First-principles data

compound  space group  case  functional  remark  result  observed
L21-TiNi2Al  -  -  r2SCAN+rVV10  -  density of states within about 0.4 eV of the Fermi energy 0.730 states/eV per atom  -
CaRhSiN (100) surface  P4/nmm  slab thickness = 5.8 Å  r2SCAN  -  density of states within about 0.2 eV of the Fermi energy 0.305 states/eV per atom  -
Mn4Co3Ni intermetallic  Fmm2  -  r2SCAN  -  cell volume per atom 10.1 A^3/atom  -
Pt4NiCu4 intermetallic  -  (001) surface slab, ~7 Å thick, indexed on the ordered crystal's axes, outermost Cu replaced by Au  r2SCAN  doubtful  density of states within about 0.2 eV of the Fermi energy 0.888 states/eV per atom  -
PdNiCu intermetallic  I4mm  neutral vacant Cu site, 27-site supercell  PBEsol  -  average nearest-neighbor outward relaxation at the defect site -0.023 Å; max. displacement of host atoms 0.058 Å  -
Fe4CoAl intermetallic  P4/mmm  (110) facet, slab thickness = 7.9 Å  r2SCAN  -  vacuum work function 4.77 eV  -
Co3NiCu2 intermetallic  P-6m2  (11-20) facet, slab thickness = 6.2 Å  PBEsol  -  vacuum work function 4.64 eV  -
MgZnS2 (magnesium zinc sulfide)  I-42d  (110) facet, slab thickness = 9.8 Å  HISS  -  electron affinity (EA) 2.79 eV  -
In2AlN3 (indium aluminum nitride)  I-4m2  (100) facet, slab thickness = 8.4 Å  LDA  -  calculated band gap 0.50 eV  -
VW2Cr3  P4/mmm  -  TASK  -  density of states within about 0.2 eV of the Fermi energy 0.540 states/eV per atom  -
AgCu intermetallic  P4/mmm  -  EAM (force field)  without LO-TO splitting  ω_max(Γ) 228 cm⁻¹  -
V6GeSb  Pm-3  P atom occupying a Sb lattice site, sublattice concentration 1/4  r2SCAN+SOC  -  density of states within about 0.4 eV of the Fermi energy 1.000 states/eV per atom  -
Sr2Ag3ZnAl4  C222  Au substituting for Ag (4-fold site), 1 in 9  r2SCAN  -  substitutional energy -1.03 eV  -
CdHg4SeTe4  Imm2  -  r2SCAN+SOC  doubtful: it includes the strain energy of another functional's geometry  E_form -0.30 eV/atom  -
Ga5AlAs5Sb  Pm  neutral vacant Ga site (site 4 of 5), 24-site supercell  r2SCAN  -  average nearest-neighbor outward relaxation at the defect site -0.240 Å; max. displacement of host atoms 0.384 Å  -
CoAsO4  Imma  Sn substituting for As, 1 in 4  WC  -  total magnetization of the cell 1 μB; maximum spin magnetic moment on a single atom 0.201 μB  -
Ba3MgAg2 intermetallic  P4/mmm  -  MS-B86bl  doubtful: it includes the strain energy of another functional's geometry  E_form -0.15 eV/atom  -
Cu2NbVO6 (copper niobium vanadium oxide)  R3  -  HSE06  -  cell volume per atom 10.9 A^3/atom  -
Au8Ga3Sn2 intermetallic  C2/m  -  PBEsol  -  density of states within about 0.4 eV of the Fermi energy 0.310 states/eV per atom; arithmetic mean of the Voigt and Reuss shear moduli 23.88 GPa; VRH Young's modulus 65.68 GPa; VRH Poisson's ratio 0.375; speed of sound (longitudinal, polycrystalline) 3.051 km s⁻¹; transverse wave speed cT in a polycrystalline solid 1.363 km s⁻¹  -
Sr2CaAg2 intermetallic  P4/mbm  neutral vacant Ca site, 30-site supercell  BEEF-vdW  -  density of states within about 0.4 eV of the Fermi energy 0.674 states/eV per atom  -
Ti2Pt2Pd  P4/mbm  -  r2SCAN+SOC  -  calculated band gap 0.00 eV  -
InGaSSe  P3m1  2D sheet, layer count 1  PBEsol+D3(BJ)  doubtful  electron affinity (EA) 4.37 eV  -
Sc4CuC2Sb  P-6m2  neutral vacant Sc site (site 2 of 2), 32-site supercell  HSE06  -  density of states within about 0.4 eV of the Fermi energy 0.286 states/eV per atom  -
NaBa2RuO6 (sodium barium ruthenium oxide)  Fm-3m  -  r2SCAN  -  E_form -2.03 eV/atom  -
Zr2TiS4Se2  Cm  neutral vacant S site (site 4 of 4), 36-site supercell  r2SCAN+D3(BJ)  -  calculated E_LUMO − E_HOMO 0.000 eV  -
Sr2CaAl9 intermetallic  R-3m  -  r2SCAN+SOC  -  density of states within about 0.4 eV of the Fermi energy 0.376 states/eV per atom  -
B2 IrAl  -  W atom occupying an Ir lattice site, sublattice concentration 1/16  optB88-vdW  doubtful: it includes the strain energy of another functional's geometry  substitutional energy 2.42 eV  -
Ta3Nb2N5 (tantalum niobium nitride)  P-6m2  neutral vacant Nb site, 40-site supercell  HSE06  -  density of states within about 0.4 eV of the Fermi energy 0.132 states/eV per atom  -
Zn2SiO4-V  Imma  Ga substituting for Zn (site 2 of 3), 1 in 8  rev-vdW-DF2  doubtful: it includes the strain energy of another functional's geometry  substitutional energy 1.20 eV  -
Na2PdH4 (sodium palladium hydride)  I4/mmm  neutral vacant Pd site, 28-atom supercell, elemental reference states  LDA  doubtful: it includes the strain energy of another functional's geometry  defect formation enthalpy ΔHf 2.26 eV  -
Zr4Ta2C5  C2/m  (010) surface, 9.7 Å film  r2SCAN  -  surface energy σ 3.95 J m⁻²  -
zinc-blende ZnS  F-43m  Sc atom occupying a Zn lattice site, sublattice concentration 1/27  HSE06  doubtful: the k-mesh, or the interpolation on it, may be too coarse  calculated largest gap near EF 3.131 eV; total magnetization of the cell 1 μB; maximum spin magnetic moment on a single atom 0.014 μB  undoped ZnS (sphalerite, F-43m): band gap 3.7 eV (0 K)